| formula | case | method | remark | core-level C 1s binding energy (from the Fermi level, calibrated to one measured line) [eV] |
|---|---|---|---|---|
| bare Cu(111) | C atom (in C6H14N; bonded to H, N and 2 C; one of 2 alike) of the adsorbed product of the step SiH3(NiPr2) → SiH3* + NiPr2*, coverage 1.14 per nm² | PBEsol ΔSCF on r²SCAN+rVV10 geometries | its lab check passed, but had no case like this; the product may have lower forms | 285.11 |